With r²SCAN+rVV10, we obtain for a (112) slab of SnCo₂Ti₂Te [P4̄m2] (nonmagnetic calculation) a surface energy of 2.10 J/m2.
Calculations on a (101̄0) slab of Cu₂LaBS₄ [P3₁21] with DFT-r2SCAN yield a surface energy of 0.64 J/m2.
With r²SCAN+rVV10, we obtain for a (321) slab of PbZr₆Te [Pm3̄] a surface energy of 1.57 J/m2.
With DFT-PBEsol, we obtain for a (217) slab of Re₃Nb₂Ta₂ [I4/mmm] a surface energy of 3.47 J/m2.
With r²SCAN+rVV10, we obtain for a (110) slab of cotunnite-type PbF₂ a surface energy of 0.46 J/m2.
With DFT-r2SCAN, we obtain for the (20-1) surface of monoclinic Gd2O3 [C2/m] a surface energy of 0.87 J/m2.
Calculations on a (210) slab of Cd₂Ge₂As₃P [C2] with r²SCAN+rVV10 yield a surface energy of 0.77 J/m2.
Calculations on the (112) surface of Pd2CuGa [I4/mmm] with DFT-PBEsol yield a surface energy of 1.50 J/m2.